Calculated properties

At the PBEsol level, La1 Lu3 O6 [#31] (under biaxial strain of +2% in the (100) plane, other dimensions fixed) shows a mean in-plane normal stress in the tension-positive convention of 6.243 GPa.